Computed values

- Ag4BiMg4Sb3 (I4mm, #107): HSE06 (remark: doubtful: it includes the strain energy of another functional's geometry) ΔH_mix relative to MgAgBi (P4/nmm) and MgAgSb (P4/nmm) 4.666 meV per atom
- Ag4Bi3Mg4Sb (I4mm, #107): OFR2 (remark: doubtful: it includes the strain energy of another functional's geometry) ΔH_mix relative to MgAgBi (P4/nmm) and MgAgSb (P4/nmm) 4.098 meV per atom